compound	symmetry	system	functional	result
rhombohedral In$_{4}$Al$_{4}$P$_{4}$Sb$_{3}$As	R3m	cadmium substituting for indium (next to 3 P and 1 Sb), sublattice concentration 1/8	PET-OMat-S (machine-learned potential)	substitution energy 0.51 eV
hexagonal ordered TiSe$_{0.5}$S$_{0.5}$(11$\bar{2}$0) surface	P$\bar{6}$m2	t$_{film}$ = 9.8 Å	PBEsol	work function 3.82 eV
Cd4TeSe3	P-43m	-	r²SCAN	volume 30.4 Å³/atom
tetragonal Zr$_{2}$TaC$_{3}$	I4/mmm	-	PBE	calculated band gap 0.00 eV